Calculated properties

1. Mn2CoSb (F-43m), (110)-oriented surface, 8.3 Å thin film: PBEsol (remark: doubtful) magnetic moment 1.00 μB/atom
2. V3SnO8 (P2), Bi incorporated on the vanadium sublattice (site 2 of 3), 1-in-6 replacement: r²SCAN a-axis lattice constant 4.774 Å, unit-cell edge length b 5.600 Å, lattice parameter c 4.992 Å, doped-site bond distance d_avg, averaged over the 6 nearest neighbours 2.333 Å, relative change in volume per atom 8.413 %